DFT results

isolated slab with 6 metal-atom layers built from bulk ferroelectric Pca21 HfO₂ in the (001) orientation, polar axis ∥ c, H₂O adsorbed on both sides (1 per side per 26 Å² cell), the positive side losing 1 H⁺ per cell to the negative side / one-shot HSE06 on r2SCAN+rVV10 orbitals and geometries (remark: this method missed its lab check; sensitive to the arrangement of H; the k-mesh can miss a band edge) / ionisation potential from the bulk valence band maximum at the positively polarised face 7.70 eV / ionization energy (IE) from the bulk VBM at the face with negative polarization charge 6.46 eV
vacuum-separated Hf₀.₅Zr₀.₅O₂ (001) slab containing 6 cation planes and constructed from the nonpolar orthorhombic structure (space group Pbcn), orientation given in the axes of a 5.0 × 5.7 × 5.2 Å cell, Hf planes alternating with Zr planes, 1 H₂O per surface, in-plane cell area 28 Å² / one-shot HSE06 on r2SCAN+rVV10 orbitals and geometries (remark: not checked against measurements; sensitive to the arrangement of H; the k-mesh can miss a band edge) / average ionization potential of the two surfaces 7.23 eV / electron affinity referenced to the mean vacuum level of the two surfaces 1.34 eV / theoretical Eg (counting any surface states) 5.89 eV
antipolar o-ZrO₂ (211) film (Pbca, freestanding, 5 cation layers thick), orientation referred to a 10.1 Å × 5.3 Å × 5.1 Å cell, in-plane strain εxx = εyy = +1.5%, uncovered faces / r2SCAN+rVV10 (remark: not checked against measurements; the k-mesh can miss a band edge) / average ionization potential of the two surfaces 6.97 eV / electron affinity referenced to the mean vacuum level of the two surfaces 3.00 eV / theoretical Eg (counting any surface states) 3.97 eV